crystal	symmetry	case	functional	result
AlV3O9	C2/c	Al on V's site, site 4e at 0 0.49 0.25, in the growth that favours it most	r²SCAN with HSE06 band edges	formation energy in the +1 charge state with the Fermi level at the valence band maximum 3.01 eV; formation energy in the 0 charge state with the Fermi level at the valence band maximum 4.46 eV; formation energy in the -1 charge state with the Fermi level at the valence band maximum 5.76 eV; formation energy in the -2 charge state with the Fermi level at the valence band maximum 8.46 eV
Ho1 K3 O8 P2	P2_1/m	at 600 K	DFT-r2SCAN	frequency below which phonons contribute 90% of κL 295 1/cm